First-principles data

wurtzite ZnO, zinc vacancy next to a magnesium-for-zinc substitution (VZn–MgZn), charge -1, spin 1/2, about Cs symmetry, nucleus: Zn with 4 O at 1.96 to 1.99 Å, 3.56 Å from the atom with the most spin, mean of 2 alike by DD-PBE0 on HSE06 geometries (remark: the isotropic part lacks core polarization) => a_iso(⁶⁷Zn) -1.03 MHz, axial component (A∥ − A_iso)/2 of the ⁶⁷Zn hyperfine tensor 0.08 MHz